First-principles data

| crystal | symmetry | system | method | remark | theoretical E_g [eV] | expt. |
|---|---|---|---|---|---|---|
| Ga2Se3S2 | Cm | - | r2SCAN+D3(BJ) | - | 1.29 | - |
| triclinic InGaB2P4 | P1, #1 | - | PBE0 | - | 1.70 | - |
| trigonal HfSn2S6 | P-31m, #162 | - | HLE17 | - | 0.96 | - |
| tetragonal ordered In0.75Ga0.25N | I-42m, #121 | - | rSCAN | - | 0.28 | - |
| α-rhombohedral B | - | +2.4% (11-20) biaxial strain, out-of-plane dimension fixed | PBE0 | - | 2.68 | unstrained B (phase not stated): band gap = 1.55 eV (298 K) |
| trigonal Ce2GeCl2 | P-3m1, #164 | at 8 GPa | HSE06+D3(BJ) | doubtful | 0.48 | - |
| rhombohedral Li3VS3Te | R3m, #160 | - | HSE | - | 2.50 | - |
| orthorhombic MgSn2Sb2 | Cmc2_1, #36 | - | HSE | - | 0.00 | - |
| cubic La3CdO4 | Pm-3m, #221 | - | HSE | - | 0.00 | - |
| tetragonal LiCo2SbSe4 | I-42m, #121 | (001) in-plane biaxial strain of -1.5% | GGA-PBEsol | - | 0.00 | - |
| orthorhombic Cu2MgCl4 | Aem2, #39 | at 1.5 GPa | HSE | - | 2.98 | - |
| rhombohedral perovskite LaCuO3 | - | (0001) in-plane biaxial strain of -1% | HSE | - | 0.00 | - |